Computed values

When neutral v_Al (site 1 of 2) in In3Al2P4As [Cm, monoclinic] (30-atom cell, μi = μi(pure element)) is calculated with DFT (LDA) (remark: doubtful), the E_form is 4.2 eV.
We ran DFT-PBEsol on Pd substituting for Cu in 2H-CuInO2 [P63/mmc] (1 in 8) (remark: doubtful) and found that its total magnetic moment per cell is 0.979 Bohr magnetons and its maximum spin magnetic moment on a single atom is 0.435 Bohr magnetons.
We ran PBE0@PBE on the LiInO2 (11-20) surface [R-3m, rhombohedral] (4.8 Å thick layer) and found that its calculated direct gap Eg,dir is 3.583 eV.
We ran DFT-PBE on Na6MnCl8 [Fm-3m, cubic] and found that its magnetization M is 0.3 μ_B/atom.
When the YAlSi (110) surface [Cmcm, orthorhombic] (7.5 Å thick layer) is calculated with DFT (LDA) (remark: doubtful: it includes the strain energy of another functional's geometry), the surface energy is 1.7 J m⁻².
When a sheet of C [Fmmm, orthorhombic] (2 layers thick) is calculated with rev-vdW-DF2, the lowest q = 0 optical phonon frequency ν_opt (minus sign if imaginary) is 37.57 cm^-1.
When neutral Li_i in 2H-MoSe2 [P6_3/mmc, hexagonal] (24 atoms/cell) is calculated with GFN1-xTB (tight binding), the calculated largest gap near EF is 0.645 eV and the calculated energy of the lowest unoccupied state relative to the highest occupied state is 0.000 eV. As measured, undoped MoSe2 (2H, P63/mmc) has a band gap of 1.1 eV (indirect).
We ran r2SCAN+rVV10 on neutral In_B in InBP2 [P3m1, trigonal] (36-atom cell, μi = μi(pure element)) and found that its E_form is -1.2 eV.
We ran DFT-PBEsol on the wolframite-type InTaO4 (001) surface (5.2 Å thick layer) and found that its calculated E_gap is 2.7 eV.
When the PtAs2 (001) surface [C2/m, monoclinic] (5.5 Å thick layer) is calculated with optB88-vdW, the calculated E_gap is 0.0 eV. Experimentally, bulk PtAs2 (Pa-3) has a band gap of 0.55 eV.
We ran MACE-MPA-0 (machine-learned potential) on MoW2O9 [P-3m1, trigonal] and found that its Hill shear modulus is 109.9 GPa, its aggregate Young's modulus Y (VRH) is 278.6 GPa and its largest normal-mode wavenumber at the simulation cell's Brillouin-zone center is 998.4 cm^-1.
When Sn_Ge in MgCoGeO4 [Imma, orthorhombic] (on 1 of 4 sublattice sites) is calculated with DFT-HSE06, the calculated energy of the lowest unoccupied state relative to the highest occupied state is 3.133 eV, the total magnetic moment per cell is 0.000 Bohr magnetons and the maximum spin magnetic moment on a single atom is 2.502 Bohr magnetons.
When the Pb4SnTe5 (11-20) surface [R-3m, rhombohedral] (4.5 Å thick layer) is calculated with DFT-HSE06, the calculated E_gap is 1.6 eV. Measurements on Pb0.8Sn0.2Te (alloy, Fm-3m) find a band gap of 0.21 eV (300 K, p-type, electrolyte contact, near-surface region, capacitance-voltage extrapolation).
When a sheet of Hf2Zr2Se3S5 is calculated with DFT-PBE (remark: doubtful: it includes the strain energy of another functional's geometry), the E_f is -1.5 eV per atom.
When the C54 TiGe2 (001) surface [Fddd, orthorhombic] (6.5 Å thick layer) is calculated with DFT-r2SCAN, the DOS within ~0.2 eV of EF is 0.988 states/eV per atom.
When Mg2Pb3SnS6 [P3m1, trigonal] is calculated with DFT-PBE, the lattice parameter along the a axis is 4.030 Å and the c is 20.16 Å.
When Cr_V in ScVSi2S2 [P4mm, tetragonal] (on 1 of 4 sublattice sites) is calculated with PW91 (remark: doubtful: it includes the strain energy of another functional's geometry), the substitutional energy is 1.2 eV.
We ran DFT-HSE06 on the In2AlAs2Sb (11-20) surface [P3m1, trigonal] (6.5 Å thick layer) and found that its electron affinity (EA) is 4.5 eV.
When a sheet of TiSSe [P6_3mc, hexagonal] (1-layer slab) is calculated with DFT (LDA), the DOS within ~0.2 eV of EF is 0.278 states/eV per atom.
We ran AM05 on neutral v_Bi (site 3 of 3) in a sheet of Bi3SbS6 (30-atom cell, μi = μi(pure element)) (remark: doubtful) and found that its E_form is 2.9 eV.
When the (001) surface of ZrAs2 [Pnma] (9.1 Å film) is calculated with PET-OMat-S (machine-learned potential), the surface energy is 1.1 J m⁻².
We ran DFT-HSE06 on neutral v_Ta in TaNb2N3 [R32, rhombohedral] ((0001)-oriented, in-plane biaxial strain of -1%, supercell size 24 atoms) and found that its calculated energy of the lowest unoccupied state relative to the highest occupied state is 0.000 eV.
When neutral v_O in Li2WO4 [Fd-3m, cubic] (28 atoms/cell) is calculated with HSE06@PBE, the calculated largest gap near EF is 3.416 eV and the calculated energy of the lowest unoccupied state relative to the highest occupied state is 3.416 eV. As measured, undoped Li2WO4 (R-3) has an optical gap of 4.1 eV (direct allowed Tauc fit, UV-Vis Kubelka-Munk Tauc plot).
When a sheet of BiSbSeTe2 [R3m] (2 layers) is calculated with PBE+D3(BJ) (remark: doubtful), the electron affinity (EA) is 4.4 eV.
We ran DFT-PBE on the L12 Ni3Pd (111) surface (6.3 Å thick layer) and found that its magnetization M is 0.7 μ_B/atom.
We ran PBEsol0 on a sheet of BiSc3Se2S4 (remark: doubtful) and found that its electron affinity (EA) is 4.5 eV.
We ran DFT-r2SCAN on the (11-20) surface of Al2O3 [R3m] (4.5 Å film) and found that its surface energy is 1.7 J m⁻². In experiments on Al2O3 (phase not stated), the mean surface energy is 0.9 J/m².
We ran DFT-PBE on MnPtSb [F-43m] and found that its DOS within ~0.2 eV of EF is 0.311 states/eV per atom, its mean Fermi speed is 6.993 10⁵ m/s, its spin polarization around the Fermi energy is 62.72 % and its maximum spin magnetic moment on a single atom is 3.887 Bohr magnetons. As measured, it has an ordered moment of 4.02 μB (half-Heusler, for Mn, spin moment only, XMCD sum rules).
When HfZrSn2S8 [C222] is calculated with PET-OMat-S (machine-learned potential) (remark: doubtful: the cell and its end members may not have kept one structure), the excess enthalpy over a mechanical mixture of I-4m2 ZrSnS4 and I-4m2 HfSnS4 is 0.078 meV/atom.
When neutral v_N (site 3 of 3) in Sc5GaN6 [P-3m1, trigonal] (48 atoms/cell) is calculated with DFT-r2SCAN, the calculated largest gap near EF is 0.331 eV and the calculated energy of the lowest unoccupied state relative to the highest occupied state is 0.000 eV.
We ran PBEsol+D3(BJ) on a sheet of AlGa5Te3Se3 (remark: doubtful: the cell and its end members may not have kept one structure) and found that its mixing enthalpy ΔH_mix with respect to Al2TeSe and Ga2TeSe in the same 2D structure is 7.780 meV/atom.
We ran PBE+D3(BJ) on the (010) surface of CsGeBr2Cl [Cm] (8.0 Å film) and found that its calculated direct gap Eg,dir is 2.668 eV.